DFT results

compound	symmetry	system	functional	result
Li7O2I3	I4/mmm, tetragonal	-	r2SCAN+D4	lowest optical-branch frequency at the BZ center (negative for an imaginary mode) 52.21 cm-1; one-third of the trace of the high-frequency dielectric tensor 3.813; polarization-averaged long-wavelength refractive index 1.953
InGa4As2Sb3	Imm2, orthorhombic	(001) in-plane biaxial strain of +2%, no out-of-plane cell relaxation	MACE-MPA-0+D3(BJ) (machine-learned potential)	lowest optical-branch frequency at the BZ center (negative for an imaginary mode) 44.13 cm-1